We ran HSE06 on r2SCAN geometries on Cd-substituted GaAs (F-43m, Ga-site dopant fraction 6.25%, dopant concentration 1.4×10²¹ cm⁻³) (periodic array of neutral dopants, at the undoped r2SCAN lattice, no spin-orbit coupling) (remark: not checked against measurements) and found that its E_c(L) − E_CBM in the undoped host is 0.414 eV and its shift of the L-point conduction band valley relative to E_C after doping is 0.000 eV. When diffusion of interstitial nitrogen in Cu-Al compound CuAl2 [I4/mcm] (at the highest saddle for diffusion in three dimensions, N next to 2 Al and 2 Cu) is calculated with r2SCAN, the Bader charge on N is -1.95 e and the volume of the N atom's Bader basin is 13.3 Å^3. When the SiCl3I/TiSi(210) adsorption system (Si-terminated surface, crystal axes chosen so that b < c < a) is calculated with optB88-vdW//rev-vdW-DF2 (remark: the same calculation in rev-vdW-DF2 missed its lab check on binding energies), the harmonic-oscillator adsorption free energy at 10 Pa, 200 °C is 0.34 eV, the harmonic-oscillator adsorption free energy at 10 Pa, 300 °C is 0.60 eV and the harmonic-oscillator adsorption free energy at 10 Pa, 400 °C is 0.84 eV. When V_O defect in the interface region of a-HfO2 on a-InGaZnO4 (0.0 Å into the amorphous HfO2 from interface 1, at a site bonded to 2 Hf + 1 In + 1 Zn) is calculated with HISS (remark: one site in one model; shallow levels aren't counted; includes a wider rearrangement of the stack; a lower structure may be missing), the q for E_VBM ≤ E_F ≤ E_CBM in a-InGaZnO4 is 2 e. We ran harmonic transition-state theory on r2SCAN+rVV10//rev-vdW-DF2 on the reaction RuO(EtCp)* → RuO* + (EtCp)* on Ru(0001) (remark: the same calculation in rev-vdW-DF2 missed its lab check on barriers; DFT didn't follow the whole path) and found that its log10 of the forward rate constant in s⁻¹ at 200 °C is 1.1, its log10 of the forward rate constant in s⁻¹ at 300 °C is 3.1, its log10 of the forward rate constant in s⁻¹ at 400 °C is 4.4 and its log10 k_b (s⁻¹ per site, unit coverages) at 300 °C is 1.2. When the formation of the [RuO(O2)(OH)3]⁻ anion by H⁺ release from aqueous [RuO(O2)(OH)2(H2O)] (ligand, in any protonation state: peroxide) is calculated with ωB97M-V/SMD//B3LYP-D4 with no outer waters and a literature proton hydration energy (remark: this method missed its lab check; the method's mean absolute error on like measurements is 4.1 log units; a ligand is largely a radical, so the oxidation state is only formal), the pK_a at 25 °C is 0.8 and the ΔG° of reaction at 25 °C is 4.6 kJ/mol. When interstitial Co in zinc-blende GaP [F-43m] is calculated with r2SCAN, the QTAIM charge of the Co atom with the defect in the +1 charge state is 0.47 e, the QTAIM charge of the Co atom with the defect in the 0 charge state is 0.14 e and the QTAIM charge of the Co atom with the defect in the -1 charge state is -0.03 e. When the Nb + Au system (two neutral atoms in free space) (lowest electronic state found, head-on collision, by centre-of-mass energy) is calculated with scalar-relativistic r2SCAN (remark: not checked against measurements), the minimum approach distance at an energy of 1 eV is 1.935 angstrom, the minimum approach distance at an energy of 3 eV is 1.851 angstrom, the minimum approach distance at an energy of 10 eV is 1.679 angstrom, the minimum approach distance at an energy of 30 eV is 1.463 angstrom, the minimum approach distance at an energy of 100 eV is 1.200 angstrom and the minimum approach distance at an energy of 300 eV is 0.966 angstrom. When the carbon-carbon pair (C_i–C_i) in 4H-SiC [P6_3mc] (4H polytype, charge 0, Cs symmetry, local vibrational mode: the highest of 7, shared by the defect's C and C) is calculated with PBEsol at r2SCAN's lattice, the harmonic vibrational wavenumber is 1583 1/cm. We ran ωB97M-V//r2SCAN+rVV10 on the reaction NH3(g) + CH3* → NH2* + CH4(g) (exchange with a surface group; the molecule's H atom bonds to the surface group's C atom, and the rest of the molecule stays on the surface) at a surface Ga atom on otherwise bare Al0.5Ga0.5N(10-10) (a neighbouring N bears H, 1.27 nm² cell) (remark: not checked against measurements; a higher saddle may lie on the way; one random arrangement of the alloy; the barrier may be largely the molecule's release from another site; the saddle covers only a later part of the step) and found that its activation barrier from the adsorbed state is 1.59 eV, its E_TS relative to separated reactants is 0.02 eV and its reverse activation energy from the adsorbed products is 0.76 eV. We ran PBEsol on rescaled r2SCAN geometries (VASP) on Zr_In at the (111) intrinsic stacking fault in indium phosphide InP [F-43m] (charge +1) (remark: not checked against measurements; uncertain by about 0.005 eV from the potential step across the fault) and found that its dopant segregation energy at the site closest to the fault plane, taken from the side of the polar fault with the lower dopant energy, negative values meaning segregation is favored is -0.077 eV. When a Si atom (in ClHSi; bonded to H and Cl, and to 2 N of the surface) of the adsorbed product of the step N-H* + N-SiHCl2* → (N)2SiHCl* + HCl (earlier: SiHCl3 binds at N-H and loses Cl as HCl) on β-Si3N4(0001) slab terminated by 6.0 NH2 and 6.0 NH per square nanometer of surface (coverage 0.67 per nm²) is calculated with r2SCAN on r2SCAN+rVV10 geometries (remark: the product may have lower forms), the ground-state Bader charge of Si is 2.92 e, the Q_Bader of Si (final state, incl. core-hole charge) is 2.50 e and the extra electrons in the adsorbate's Bader volumes with the core hole relative to the ground state (overestimate of charge transfer) is 0.67. When an O atom (neighbours Ga at 1.81 Å (which has 3 O), Zn at 2.00 Å (4 O), In at 2.07 Å (6 O); 2.91 Å from the defect) at interstitial H (charge -1; as H on metal; nearest metals Ga at 1.6 Å, Zn at 3.0 Å, In at 3.0 Å, Zn at 3.1 Å and Ga at 3.2 Å) in amorphous InGaZnO4 quenched at 270 K/ps is calculated with LAK ΔSCF on r2SCAN geometries (remark: not checked against measurements; a learned potential made the glass; usually not the lowest form at this charge; includes a lasting rearrangement of the glass; without the cell's charged background, about 0.2 eV higher per unit of positive charge), the ΔBE(O 1s) relative to the O mean in the defect-free film is -0.16 eV. We ran transition-state theory on r2SCAN+rVV10 on the reaction MoO2(acac)2 → C10H13MoO6* + H* (by C-H scission; MoO2(acac)2 = bis(acetylacetonato)dioxomolybdenum) at a full inhibitor layer of aniline (bound by aniline → C6H6N* + ½ H2; 2.6 per nm²), less one molecule per cell, on bare Mo(110) (1.54 nm² cell, gas at 10 Pa) (remark: not checked against measurements; assumes that the H is carried off; with estimated vibrations) and found that its log10 of the net rate per site in s⁻¹ at 150 °C, ignoring competing reactions is 1.0, its log10 of the net rate per site in s⁻¹ at 250 °C, ignoring competing reactions is 3.3 and its log10 of the net rate per site in s⁻¹ at 350 °C, ignoring competing reactions is 4.0. We ran rev-vdW-DF2 on titanium replacing one silicon atom 5.1 Å beneath the Ti5Si3(0001) surface terminated by silicon and titanium (remark: this method missed its lab check on pure metals) and found that its Ti_Si defect formation energy with chemical potentials from solid Ti and solid Si is 3.00 eV. We ran PBE0-D3(BJ)//ωB97X-D3(BJ) on the pre-reaction complex of the gas-phase protolysis MoCl4 + (CH3)2NNH2 → Mo(CH3N(CH3)NH)Cl3 + HCl (triplet) (remark: not checked against measurements) and found that its H(298 K) − ΣH(free reactants, 298 K) is -111.3 kJ/mol. We ran DLPNO-CCSD(T)/CBS//B3LYP-D4 plus ωB97M-V/SMD solvation on the reaction in water in which peracetic acid oxidizes the Si–Si bond of Si(SiH3)(OH)2–SiH3 (a molecular model of silicon) (3 further explicit waters, etchant at 1 mol/L, an alternative to the lowest path found, multistep oxidation) (remark: this method missed its lab check; rough, as a constrained structure stands in for a saddle) and found that its activation free energy at 25 °C (largest rise from the reactants or any earlier minimum) is 92.9 kJ/mol. We ran r2SCAN on H interstitial in amorphous In-Zn-O (In:Zn = 5:1) (174-atom sample no. 7) (remark: a learned potential made the glass; not checked against measurements; the RPA puts such levels lower in energy; the trap may ionise in a larger cell) and found that its +1/-1 transition level depth below the conduction band edge, from the global-minimum site of each charge state is -1.20 eV. When the reaction Si-CH3 + NH3 → Si-NH2 + CH4 of one molecule with one Si-CH3 bond in hydrogenated amorphous silicon carbonitride (SiCN:H) with 39% H (modelled as Si36N22C28H54) (at one 1.87 Å bond picked as typical, with the attacked Si bonded to 2 N and 2 C, and the leaving C to 3 H and 1 Si at angles of 110°, 111° and 113° to the bond) is calculated with r2SCAN on r2SCAN+rVV10 geometries (remark: not checked against measurements; the glass is a bond-switching model), the ΔE(free molecule + empty glass → pre-reaction complex) is 0.51 eV. When the calcium osmium boride Ca2Os3B5 [C2] (r2SCAN structure, axes b < c < a) is calculated with LAK + Boltzmann transport with a constant mean free path (remark: the same calculation in r2SCAN missed its lab check; the mean Hall coefficient's sign depends on the scattering that is assumed), the ordinary Hall coefficient R_0 in the weak-field limit at 295 K, averaged over directions (negative for electron-like carriers) is -0.331 ×10⁻¹⁰ m³/C. When solid Cu(C13H17N2)2 (C13H17N2 has SMILES CCN=C(C)C=C([N-]C)c1ccccc1) (molecular crystal, space group P-1, 2 formula units per primitive cell) is calculated with r2SCAN-D4//rev-vdW-DF2 (remark: the same calculation in rev-vdW-DF2 missed its lab check on differences between like compounds), the magnitude of the static lattice energy (vibrations neglected) is 152.9 kJ/mol, the enthalpy of sublimation at 298 K, estimated as the static sublimation energy minus 2RT is 147.9 kJ/mol and the D4 dispersion contribution to the static sublimation energy is 107.8 kJ/mol. We ran HSE06 on a cobalt dopant on an aluminum site (Co_Al) in α-Al2O3 (in its lowest form at each charge) (remark: not checked against measurements) and found that its relaxation volume at charge +1, Fermi level at the top of the valence band is -0.1 Å^3 and its relaxation volume (charge state +1, electron reservoir at the CBM) is 8.2 Å^3. When a free-standing wire, 1.2 nm across and running along [10-10], of molybdenum phosphide MoP [P-6m2] (44 atoms per repeat, as Mo22P22, 300 K, current along the wire) is calculated with PBEsol on rescaled r2SCAN geometries (remark: not checked against measurements; functionals differ widely on its moments; the k-mesh may miscount a channel), the ballistic electrical conductance for a chemical potential shift of -0.2 eV is 4.38 G₀, the ballistic electrical conductance for a chemical potential shift of -0.1 eV is 3.98 G₀, the ballistic electrical conductance for a chemical potential shift of +0.1 eV is 3.32 G₀ and the ballistic electrical conductance for a chemical potential shift of +0.2 eV is 3.11 G₀. We ran r2SCAN on a freestanding 1.11-nm-thick (111)-oriented thin film of Ir [Fm-3m] (5 atomic layers, with 7.8 Cl atoms/nm² adsorbed in an ordered layer on the top face, 300 K, current along [10-1], by projection on atomic spheres) (remark: the adsorbed atoms are so close that they probably repel and overlap) and found that its fraction of the ballistic conductance carried by the adsorbed Cl atoms is 2.5 %, its G_layer/G_total (ballistic, layer 1 from the top) is 18.6 %, its G_layer/G_total (ballistic, layer 2 from the top) is 18.1 %, its G_layer/G_total (ballistic, layer 3 from the top) is 16.4 %, its G_layer/G_total (ballistic, layer 4 from the top) is 20.8 % and its G_layer/G_total (ballistic, layer 5 from the top) is 23.6 %. When Zn on Ga's site in CuAu-I ordered InGaAs2 [P-4m2] (In and Ga in alternate (001) planes (the real alloy is mostly random), charge -1, atom: As with 1 Ga at 2.44 Å, 1 Zn at 2.47 Å and 2 In at 2.60 Å, 2.5 Å from the defect) is calculated with r2SCAN ΔSCF (remark: such values missed their lab check; one k-point can split like atoms by about 0.3 eV), the As 3d core-level shift relative to the perfect crystal is -0.47 eV, the As 3d initial-state CLS vs. defect-free bulk is -0.49 eV and the screening contribution to the As 3d binding-energy shift with respect to the pristine crystal is 0.02 eV. When Hf0.5Zr0.5O2 in the tetragonal P42/nmc structure with Ba replacing 6.25% of the cations, charge-balanced by vacancies on 3.12% of the O sites (stress-free, one quasi-random Hf15Zr15Ba2O62 cell) is calculated with r2SCAN+rVV10 (remark: the tetragonal cell is distorted, and is tetragonal only on average), the cell volume per cation is 34.14 Å^3. We ran r2SCAN-D4//ωB97X-D3(BJ) on the gas-phase ligand exchange Cu(iPr-amd) + SiH3N(CH3)2 → Cu(N(CH3)2) + SiH3N(C(CH3)(NCH(CH3)2))(CH(CH3)2) (iPr-amd: N,N'-diisopropylacetamidinate) (remark: not checked against measurements) and found that its enthalpy of the singlet transition state for step 1 of 2 relative to the separated reactants at 298 K is -92.3 kJ/mol. We ran r2SCAN ΔSCF on r2SCAN+rVV10 geometries on a Si atom (bonded to 2 Cl, and to Co and Si of the surface) of intact adsorbed SiCl2 on (111)-oriented CoSi2 with a bare surface ending in the atomic planes Si, Co, Si (coverage 0.91 per nm²) (remark: its lab check passed, but had no case like this) and found that its Si 2p3/2 BE (vs. E_F, one-point calibration to experiment) is 100.69 eV, its Si 2p3/2 binding energy shift relative to the substrate peak is 1.30 eV, its initial-state Si 2p3/2 chemical shift referenced to the substrate signal is 1.24 eV and its final-state (screening) contribution to the Si 2p3/2 binding energy shift from the substrate line is 0.06 eV. We ran ωB97M-V/SMD//B3LYP-D4 on aqueous Ge–Si hydrolysis (cluster: GeH2(SiH3)-SiH3, model for: SiGe, reagent: H2O, assisting species: NH3) (3 further explicit waters, etchant at 1 mol/L, direct path with no adduct) (remark: this method missed its lab check; no saddle was found, so a constrained structure stands in for it) and found that its electronic energy of the first transition state relative to the separated reactants (Ge-O forms, Ge-Si breaks and H transfer) is 98.9 kJ/mol. When the dissociation step *CNH2 → *NH2 + *C on the Al-terminated (110) facet of Al3Ta is calculated with rev-vdW-DF2, the C-N separation at the saddle point for the dissociating bond is 2.10 angstrom, the ν_imag of the transition state (magnitude, slab frozen) is 319 1/cm, the net adsorbate charge at the transition state from Bader analysis is -2.57 e and the change in forward activation energy on including zero-point energy is -0.08 eV. We ran RPA+rSE@PBEsol//r2SCAN+rVV10 on BCl3 adsorbed on Si(100)-(2×1), with one H on each dimer atom (coverage 0.85 per nm², intact) (remark: not checked against measurements) and found that its adsorption energy (negative if bound) is -0.27 eV. We ran harmonic transition-state theory on RPBE//rev-vdW-DF2 on the reaction (Cp)* → cyclo[CCHCHCHCH]* + H* on Al/Ni-terminated NiAl(110) precovered with 12.8 Al per nm² (0.94 nm² cell) and found that its log10 k_b (s⁻¹ per site, unit coverages) at 300 °C is 5.1.